DFT results

- a shorted capacitor of polar (Pca21) HfO2 (001) between Si-ended MoSi2(001) electrodes, 8 cation planes thick, tetragonal MoSi2 strained to fit the film, abrupt single-domain model, polarization counted from cubic fluorite, polarized from bottom to top, with one O moved from the film's outermost layer into the electrode at the bottom interface, one per 52 Å², neutral cell, planes counted from the interface that the polarization points away from: r2SCAN+rVV10 (remark: not checked against measurements) shift of the local bands in cation layer 7 caused by the defect, measured from the Fermi energy -0.03 eV, shift of the local bands in cation layer 8 caused by the defect, measured from the Fermi energy -0.02 eV
- a shorted capacitor of polar (Pca21) Hf0.5Zr0.5O2 (001) between Ti-ended TiN(111) electrodes, 8 cation planes thick, ordered alloy, rock-salt TiN strained to fit the film, abrupt single-domain model, polarization counted from cubic fluorite, polarized from bottom to top, with one added O atom between cation planes 1 and 2 from the bottom, one per 79 Å², neutral cell, planes counted from the interface that the polarization points away from: r2SCAN+rVV10 (remark: not checked against measurements; the film became distorted at an interface) shift of the local bands in cation layer 7 caused by the defect, measured from the Fermi energy 0.08 eV, shift of the local bands in cation layer 8 caused by the defect, measured from the Fermi energy 0.02 eV